First-principles data

compound, symmetry, system, functional, remark, result, measured
TaV3Ga2C2, "P3m1, trigonal", -, vdW-DF2, -, density of states within about 0.2 eV of the Fermi level 0.589 states/eV per atom, -
Si6C5Ge, "Pm, monoclinic", "neutral Va_C (site 4 of 5), 24-atom cell", LDA, -, density of states within about 0.4 eV of the Fermi level 0.119 states/eV per atom, -
HfSTe, -, "Sn_Hf (12-fold site) in a sheet, 1 in 12", HSE, doubtful, calculated gap between filled and empty levels 0.128 eV, -
Ti3Se, "Pm-3n, cubic", -, r²SCAN, -, volume 15.7 Å³/atom, -
MgZr3Co2 (110), "P4/mmm, tetragonal", 8.6 Å film, HSE, -, density of states within about 0.2 eV of the Fermi level 0.546 states/eV per atom; spin polarisation near the Fermi level 18.77 %; largest spin moment on one atom 1.629 μB, -
SbAsAg2Se4, "P2/m, monoclinic", -, r²SCAN, -, density of states within about 0.4 eV of the Fermi level 0.144 states/eV per atom; energy of mixing from SbAgSe2 and AsAgSe2 in the R-3m structure 11.21 meV/atom, -
NiAu5, C2/m, "(100) surface, 8.7 Å film", r²SCAN, -, calculated band gap 0.00 eV, -
C15 TaV2, Fd-3m, "Sc substituting for Ta, 12.5% Sc", HSE, -, density of states within about 0.4 eV of the Fermi level 1.034 states/eV per atom, -
WPt6Ag, "P4/mmm, tetragonal", "neutral Va_Pt (next to 8 Pt and 4 W), 32-atom cell, from the pure elements", HSE, doubtful: it includes the strain energy of another functional's geometry, formation energy 1.60 eV, -
Cu2ZnSiS4, "Pmn2_1, orthorhombic", "Te_S (site 1 of 3), 1 in 16", B1WC, -, calculated widest gap near the Fermi level 2.169 eV; calculated gap between filled and empty levels 2.169 eV, "undoped Cu2ZnSiS4 (orthorhombic, wurtzite-derived, Pmn21): band gap 3.25 eV"
SnTaNbO6, Cm, "neutral O vacancy (site 4 of 6), 27-atom cell", r²SCAN50, -, calculated gap between filled and empty levels 4.622 eV; net spin moment of the cell 2 μB; largest spin moment on one atom 1.532 μB, -
SnTeS4, "C2/m, monoclinic", "2D sheet, 5 layers", HSE06+D3, doubtful: the cell may not be fully relaxed, ionization potential 6.14 eV, -
Hf2NbS3Te3, "P3m1, trigonal", "Bi_Te (site 2 of 3), 1 in 12", r²SCAN+D3(BJ), -, lattice constant a 3.660 Å; lattice constant c 19.31 Å; mean distance from the doped site to its 3 nearest neighbours 3.022 Å; change in volume per atom -0.633 %, -
InSbTe4 (010), "C2/m, monoclinic", 8.6 Å film, GGA-PBEsol, -, mean distance to the nearest neighbour 2.846 Å; distance between the film's outermost nuclei 7.662 Å; shortest distance between two atoms 2.792 Å, -
CaRh3Ga2, "P6/mmm, hexagonal", -, HISS, -, density of states within about 0.4 eV of the Fermi level 0.349 states/eV per atom, -
In2Al3Sb5 (100), "I-4m2, tetragonal", 8.9 Å film, r²SCAN, -, electron affinity 3.96 eV, -